DFT results

- Al3Zr (I4/mmm), free-standing 0.96 nm diameter [110] nanowire, D023 structure, 24 atoms per repeat, as Al18Zr6: r2SCAN (remark: magnetic here, unlike the bulk, perhaps spuriously; functionals differ widely on its moments; another spin state competes) largest atomic magnetic moment 0.41 μB, lowest atomic magnetic moment (negative if opposed to the largest) -0.03 μB, net sum of the atomic magnetic moments (per 24-atom cell) 0.89 μB
- tetragonal SrTiO3 (I4/mcm), Co on Ti's site, net spin 2 μB at charge +1 and 1 μB at charge 0: HSE06 + one-dimensional multiphonon theory (remark: the same atoms are lower as another defect; the spin is unsure; depends on the cell's size; may include a distortion of the host itself; such values missed their lab check badly, and real capture can be far faster) direct multiphonon capture cross-section at 300 K (hole capture at charge 0) 3.7e-16 cm², direct multiphonon capture cross-section at 150 K (hole capture at charge 0) 4e-16 cm², direct multiphonon capture cross-section at 450 K (hole capture at charge 0) 3.7e-16 cm², direct multiphonon capture coefficient at 300 K (hole capture at charge 0) 2.4e-09 cm³/s, activation energy of the capture cross-section near 300 K (hole capture at charge 0) 0.00 eV
- Al1 N1, germanium–sulfur complex (Ge_Al–S_N), minimum-energy configuration at every charge state: r2SCAN (remark: not checked against measurements) lowest principal value of the elastic dipole (positive if it expands the crystal) (charge -1, Fermi level at the valence band top) 26.9 eV, middle principal value of the elastic dipole (positive if it expands the crystal) (charge -1, Fermi level at the valence band top) 27.8 eV, highest principal value of the elastic dipole (positive if it expands the crystal) (charge -1, Fermi level at the valence band top) 32.2 eV
- Ce-doped MgZnO2 (Pmc2₁), 6.25% Ce_Zn, 1.3×10²¹ cm⁻³, ordered alloy, periodic array of neutral dopants, at the undoped r2SCAN lattice, site symmetry m: r2SCAN (remark: not checked against measurements) mean nearest-neighbor distance of Ce 2.236 Å, shortest nearest-neighbor distance of Ce 2.223 Å, longest nearest-neighbor distance of Ce 2.274 Å, displacement of Ce from the lattice site 0.09 Å, magnetic moment per dopant 1.01 μB, mean nearest-neighbor distance of the replaced atom in the undoped host 1.982 Å
- N-substituted InP (F-43m, 3.12% N occupancy on the P site, 6.1×10²⁰ cm⁻³), non-SOC calculation, ordered array of charge-neutral dopants, undoped r2SCAN+rVV10 cell parameters: LAK on r2SCAN geometries (remark: not checked against measurements) calculated band gap of the undoped host 1.605 eV, calculated gap between the doped cell's filled and empty bands (at the sampled k-points) 1.151 eV
- (100) LiF surface, ligand transfer F* + HCOOH → HCOO* + HF, which hands HCOO to a top Li atom (originally bonded to 5 F), 1.18 nm² surface cell: rev-vdW-DF2//r2SCAN+rVV10 (remark: not checked against measurements) adsorption energy before reaction (negative if bound) -0.56 eV
- HfZrO4 (Pc), W on Hf's site next to a vacancy of O, polar orthorhombic phase, Hf and Zr in alternate (001) planes, charge 0, spin 1, on the O site with 2 Hf and 2 Zr at a mean 2.19 Å, about C1 symmetry, nucleus: Zr with 7 O at 2.04 to 2.29 Å, 3.46 Å from the atom with the most spin: HSE06 (remark: not checked against measurements) quadrupole coupling eQVzz/h of ⁹¹Zr -20.7 MHz, field-gradient asymmetry η 0.89
- the reaction Ru(hfac)2(CO)2* → Ru(hfac)(CO)2* + hfac* on Ru(0001) precovered with 5.0 H per nm², 1.59 nm² cell, hfac: hexafluoroacetylacetonate: RPBE//rev-vdW-DF2 (remark: the search may have missed a lower arrangement of the layer; any barrier to entering the layer is left out; DFT didn't follow the whole path; the top lies below the separated reactants or products) energy of the transition state relative to the gas-phase reactant 1.24 eV